Formula  Space group  System  Functional  Remark  Result
Li2TaNbO6  R-3  (11-20) surface, 10.4 Å film  revPBE  doubtful: the cells may differ in a second way, such as a distortion that only some of them made, so their differences needn't come from the stated change  computed band gap 3.17 eV
In4PAs3  Amm2  -  PW91  -  volume 28.5 Å³ per atom
tetragonal TiNbO₄  I4̄m2  (1 0 0) facet, 5.9 Å film  PBE  -  mean distance to the nearest neighbour 1.910 Å; distance between the film's outermost nuclei 4.835 Å; shortest distance between two atoms 1.809 Å
cubic PdTe₂  Pa3̄  -  PBEsol  -  lattice constant a 6.564 Å
cotunnite-type CaH2  Pnma  (010) surface, 5.3 Å film  HSE06  -  computed band gap 3.94 eV
Na₂HCl  -  (112̄0) slab, about 7 Å thick ({110} on the underlying cubic axes), with I for the outermost Cl  PBEsol  -  electron affinity 1.97 eV
TaZrCu  I4mm  neutral Zr-on-Cu antisite, 27-atom cell  r2SCAN  -  density of states within about 0.4 eV of the Fermi level 0.865 states/eV per atom
trigonal Cd₂ZnSe₂Te  P3m1  (112̄0) facet, 4.4 Å film  r2SCAN  -  surface energy 0.29 J/m²
trigonal MoWSSe₃  P3m1  neutral Se vacancy (site 1 of 3), 24-atom cell, from the pure elements  PET-OMat-S+D3(BJ) (machine-learned potential)  -  formation energy 3.15 eV
rhombohedral Rb₂O  R3̄m  (101̄1) facet, 14.6 Å film  PBEsol  -  computed band gap 0.33 eV
Hf2ZrS4Se2  C2/m  -  PBE+D3(BJ)  -  formation energy -1.57 eV per atom
tetragonal WSi2  I4/mmm  (001) surface, 7.8 Å film  PBEsol  -  mean distance to the nearest neighbour 2.545 Å; distance between the film's outermost nuclei 6.351 Å; shortest distance between two atoms 2.542 Å